We ran HSE06 on hafnium on the aluminum site in w-aluminum nitride (charge 0, spin 1/2, about Cs symmetry, nucleus: N with 3 Al at 1.87 to 1.90 Å and 1 Hf at 2.10 Å, 2.1 Å from the atom with the most spin) (remark: rough, as it's sensitive to the k-mesh) and found that its isotropic ¹⁴N hyperfine coupling a is 4.53 MHz and its axial ¹⁴N hyperfine coupling b (A∥ = a + 2b) is 1.32 MHz.
When a pair made of oxygen on the nitrogen site and oxygen on the nitrogen site in hexagonal boron nitride (at the measured lattice, charge +1, spin 1/2, about Cs symmetry, nucleus: N with 3 B at 1.43 to 1.48 Å, 2.9 Å from the atom with the most spin) is calculated with DD-PBE0 on HSE06 geometries, the isotropic ¹⁴N hyperfine coupling a is 1.22 MHz, the axial ¹⁴N hyperfine coupling b (A∥ = a + 2b) is 0.23 MHz, the quadrupole coupling eQVzz/h of ¹⁴N is -0.50 MHz and the net spin on the atom (in its Voronoi cell) is 0.003 electrons.